Computed values

compound	symmetry	functional	remark	ω_max(Γ) [cm⁻¹]
Rh3Au	Pm-3m	DFT (PBEsol)	without LO-TO splitting	216
Sc2Se3	Pnma	rev-vdW-DF2	without LO-TO splitting	269
InGaAl5As7	R3m	GFN1-xTB (tight binding)	without LO-TO splitting	372
C24H10F24N10Rh2	P-1	rVV10	without LO-TO splitting	3222